First-principles data

formula, case, functional, remark, result
otherwise H-terminated GaN(0001) slab with its in-plane lattice constants strained by +1.5%, "reaction NH2* + H* → NH3(g) (recombinative desorption) at two neighbouring top atoms (Ga-NH2 and Ga-H), H on three top atoms in four, 1.08 nm² cell", r2SCAN+rVV10, not checked against measurements, "reaction energy to the separated products 2.56 eV; reaction energy to the adsorbed products, before desorption 0.83 eV; E_des (product) 1.73 eV"
reaction AlCpI* → AlI* + (Cp)* on Al/Co-terminated CoAl(110), -, harmonic transition-state theory on RPBE//rev-vdW-DF2, may include the slab's own magnetism; the program warned about an electronic state, log10 of the forward rate coefficient in s⁻¹ at 200 °C 9.2; log10 of the forward rate coefficient in s⁻¹ at 300 °C 10.0; log10 of the forward rate coefficient in s⁻¹ at 400 °C 10.5; log10 of the backward rate constant in site⁻¹ s⁻¹ at 300 °C and unit coverages 10.2